First-principles data

Ni₂GeO₄ (space group Fd3̄m, no. 227), at 16 GPa / optB88-vdW+U / largest on-site spin moment: 1.744 Bohr magnetons [measured: Ni2GeO4 (cubic, Fd-3m) at ambient pressure: ordered moment = 2.2 μB (for Ni, 4.2 K)]
LaAuO (space group P4/nmm) / PBEsol / G_VRH: 20.66 GPa / Hill Young's modulus EH: 57.27 GPa / C11: 128.3 GPa / C12: 58.70 GPa / C13: 64.27 GPa / C33: 124.0 GPa
ordered Hg₀.₈Mg₀.₂S (space group R3m, no. 160) / HSE06 / computed direct band gap: 0.786 eV
Ga₂O₃ (space group R3m, no. 160) / r2SCAN / volumetric mass density: 6.065 g/cm³ / mean nearest-neighbor separation: 1.945 Å / cell length a: 3.151 Å / c lattice constant: 17.90 Å / Ga-site bond distance averaged over the first neighbor shell: 1.987 Å [measured: Ga2O3 (α, corundum, R-3c): density = 6.4666 g/cm³]